DFT results

1. Mg2AgInSe4 (I-42m), at 1 GPa: r²SCAN lowest zone-centre optic mode frequency (negative when imaginary) 43.91 cm⁻¹, average ε∞ 5.597, directionally averaged long-wavelength refractive index 2.366
2. orthorhombic ScTi2N (Cmmm): HSE06 lowest zone-centre optic mode frequency (negative when imaginary) 199.6 cm⁻¹